Si(110) with H termination away from the reaction site, reaction Si2H6(g) → SiH3* + SiH3* (dissociative adsorption) at two top atoms that face each other across a trough (bare Si and bare Si), 1.25 nm² cell; RPBE//r2SCAN+rVV10 (remark: r2SCAN+rVV10 missed its lab check on barriers; a barrierless path may exist); barrier height referenced to the adsorbed state 0.74 eV; relative energy of the transition state (zero = separated reactants) 0.94 eV; reverse reaction barrier 2.52 eV; energetic span of the reaction path (largest rise from any state to a later one) 0.94 eV
OH-covered a-SiO2 with 4.1 OH sites per nm², reaction O-H* + O-SnMe(NMe2)2* → (O)2SnMe(NMe2)* + HNMe2 (later ligand exchange; following O-H* + SnMe(NMe2)3 → O-SnMe(NMe2)2* + HNMe2; the grafted Sn is bonded to one O of the surface), 1.45 nm² cell; rev-vdW-DF2//r2SCAN+rVV10 (remark: r2SCAN+rVV10 missed its lab check on barriers; a higher saddle may lie on the way; one patch of a glass that a learned potential made); activation energy 0.42 eV; reverse barrier from the adsorbed products 0.76 eV; overall activation energy (maximum energy increase from any state to any later state, including desorption) 0.96 eV
Ge(100)(2×1) with two H atoms per dimer (one on each Ge), etch step Br2(g) → Br (held as an anion, near the surface but with no covalent bond to it) + Br (on a further Ge and a further Ge), with the surface's Ge-Ge parted (the first reaction of Br2 near the Ge-Ge back bond of (*Ge)2GeBr2; once the site has reacted with 1 HBr), 1.28 nm² cell; RPBE//r2SCAN+rVV10 (remark: r2SCAN+rVV10 missed its lab check on barriers; another bond may react more easily); E_act (adsorbed reactants → TS) 0.50 eV; transition state energy ETS referenced to the free reactants 0.60 eV; activation energy of the reverse reaction 0.18 eV; overall Ea (max. rise from any state to a later state) 0.60 eV